Calculated properties

Calculations on Bi₂CdHf (R-3m, No. 166) with PET-OMat-S (machine-learned potential) yield a C11 of 62.15 GPa, a C12 of 53.65 GPa, a C13 of 12.18 GPa, a C33 of 35.97 GPa and a C44 of 1.20 GPa.

Calculations on ordered CsCl₀.₆Br₀.₄ (Cmmm, No. 65) with DFT (PBEsol) yield a lowest q = 0 optical phonon frequency ν_opt (minus sign if imaginary) of 25.77 cm-1.

With HSE06@PBE, we obtain for BaCdCl₂F₂ (R-3m, No. 166) a theoretical VBM–CBM gap of 5.30 eV.

With DFT (PBEsol), we obtain for Fe4PtPdNi2 (Pmm2) (-3% biaxial strain in the (100) plane) a volume per atom of 11.8 Å³/atom.